{"formula": "orthorhombic ZnMg2S2Se (100)", "sg": "Cmc2_1", "case": "11.9 Å film", "xc": "DFT-HSE06", "surface energy per unit area [J/m2]": 0.57}
{"formula": "cubic AlCoRuTi (110)", "sg": "F-43m", "case": "8.3 Å film", "xc": "DFT-r2SCAN", "surface energy per unit area [J/m2]": 2.75}
{"formula": "rhombohedral Zn5Se3Te2 (11-20)", "sg": "R3m", "case": "4.1 Å film", "xc": "vdW-DF", "remark": "doubtful: it includes the strain energy of another functional's geometry", "surface energy per unit area [J/m2]": 0.31}
{"formula": "tetragonal Ni2Nb3 (110)", "sg": "I4/mmm", "case": "9.0 Å film", "xc": "rev-vdW-DF2", "remark": "doubtful: it includes the strain energy of another functional's geometry", "surface energy per unit area [J/m2]": 2.32}
{"formula": "rhombohedral GaIn4As3Sb2 (11-20)", "sg": "R3m", "case": "6.6 Å film", "xc": "DFT-PBEsol", "surface energy per unit area [J/m2]": 0.48}
{"formula": "tetragonal Ta3Si (100)", "sg": "I-4", "case": "10.2 Å film", "xc": "SevenNet-0 (machine-learned potential)", "surface energy per unit area [J/m2]": 2.60}
{"formula": "monoclinic AgSbS2 (001)", "sg": "P2/c", "case": "10.8 Å film", "xc": "MS1", "remark": "doubtful: it includes the strain energy of another functional's geometry", "surface energy per unit area [J/m2]": 0.07}
{"formula": "tetragonal Co2PdGe2 (100)", "sg": "P4/mbm", "case": "6.8 Å film", "xc": "DFT-HSE06", "remark": "doubtful: it includes the strain energy of another functional's geometry", "surface energy per unit area [J/m2]": 0.52}
{"formula": "hexagonal NiPdCo2 (11-20)", "sg": "P-6m2", "case": "5.1 Å film", "xc": "EAM (force field)", "surface energy per unit area [J/m2]": 1.95}
{"formula": "SrNi2Ge", "sg": "R-3m", "case": "(11-20) surface, 8.2 Å film", "xc": "DFT-HSE06", "remark": "doubtful: it includes the strain energy of another functional's geometry", "surface energy per unit area [J/m2]": 1.21}
{"formula": "monoclinic AlIn4P2As3 (010)", "sg": "Cm", "case": "8.4 Å film", "xc": "DFT-r2SCAN", "surface energy per unit area [J/m2]": 0.66}
{"formula": "orthorhombic In2Se (001)", "sg": "Cmcm", "case": "15.0 Å film", "xc": "DFT (LDA)", "remark": "doubtful: it includes the strain energy of another functional's geometry", "surface energy per unit area [J/m2]": 0.31}
{"formula": "orthorhombic Ru6TaHf5 (001)", "sg": "Immm", "case": "13.6 Å film", "xc": "r²SCAN+SOC", "remark": "doubtful: it includes the strain energy of another functional's geometry", "surface energy per unit area [J/m2]": 2.28}
{"formula": "MgTi5N6", "sg": "C2/m", "case": "(010) surface, 8.9 Å film", "xc": "SevenNet-0 (machine-learned potential)", "surface energy per unit area [J/m2]": 2.65}
{"formula": "YAgSnTe3", "sg": "P21/m", "case": "(010) surface, 8.5 Å film", "xc": "DFT (LDA)", "remark": "doubtful: it includes the strain energy of another functional's geometry", "surface energy per unit area [J/m2]": 0.50}
{"formula": "hexagonal Ni5Si (10-10)", "sg": "P-62m", "case": "7.3 Å film", "xc": "DFT-PBEsol", "surface energy per unit area [J/m2]": 2.74}